r2SCAN+rVV10 predicts that W3MoS4Te4 (Pm) (+3% uniaxial strain along [010]) has a density of electronic states g(E) within roughly 0.4 eV on either side of the Fermi level of 0.269 states/eV per atom. PW91 predicts that chromium antimonide (P6₃/mmc) (started as wurtzite) has a density of electronic states g(E) within roughly 0.4 eV on either side of the Fermi level of 0.511 states/eV per atom, a spin polarization ratio near the Fermi energy of 74.40 % and a maximum site-projected spin moment of 2.958 Bohr magnetons. Measurements on CrSb (hexagonal, P63/mmc) find an ordered moment of 2.7 μB (for Cr, neutron diffraction). DFT (PBE) gives Mn3Co3S8 (R-3m) (-1.2% biaxial strain in the (0001) plane) a density of electronic states g(E) within roughly 0.4 eV on either side of the Fermi level of 0.605 states/eV per atom, a spin polarization ratio near the Fermi energy of 13.17 %, a maximum site-projected spin moment of 2.769 Bohr magnetons, a total energy per atom referenced to zero strain of 2.083 meV atom⁻¹ and a half-trace of the in-plane stress tensor (compression negative) of -1.715 GPa. DFT (PBEsol) gives B1 Co2 Fe1 (Pnma) a density of electronic states g(E) within roughly 0.4 eV on either side of the Fermi level of 0.954 states/eV per atom, a spin polarization ratio near the Fermi energy of -50.56 % and a maximum site-projected spin moment of 2.265 Bohr magnetons. PBE+D3 predicts that Ag1 Cu1 In1 (Cm) (+3% biaxial strain in the (001) plane, other dimensions held) has a density of electronic states g(E) within roughly 0.4 eV on either side of the Fermi level of 0.251 states/eV per atom. PBE+D3(BJ) predicts that Re2 Se7 Te1 W2 (Pm) (+3% uniaxial strain along [100], other dimensions held) has a density of electronic states g(E) within roughly 0.4 eV on either side of the Fermi level of 0.170 states/eV per atom, a total energy per atom referenced to zero strain of 8.914 meV atom⁻¹ and a uniaxial stress (tension positive) of 4.699 GPa. LAK gives Ga3 Ge1 In1 Te7 (P3m1) a density of electronic states g(E) within roughly 0.4 eV on either side of the Fermi level of 0.330 states/eV per atom. DFT (PBEsol) gives Si8 Ta7 Zr1 (Amm2) a density of electronic states g(E) within roughly 0.4 eV on either side of the Fermi level of 0.395 states/eV per atom.